Simulation summary

| crystal | case | method | remark | Zn 1s XPS binding energy shift (initial-state approximation) referenced to the mean of all Zn sites in the defect-free film [eV] | Zn 1s binding energy shift in the initial-state approximation, relative to the same atom without the defect [eV] |
|---|---|---|---|---|---|
| amorphous InGaZnO₄ cooled from the melt at 270 K/ps | Zn atom (bonded to 6 O; to 4 O without the defect; 3.49 Å from the defect) at an O vacancy (charge 0; the missing O was bonded to 1 In, 1 Ga and 2 Zn; nearest metals In at 1.6 Å, Zn at 1.8 Å, Ga at 2.3 Å, Zn at 2.8 Å and Ga at 3.4 Å) | r2SCAN meta-GGA | not checked against measurements; a learned potential made the glass; with the core hole its sign may differ | -0.36 | -0.37 |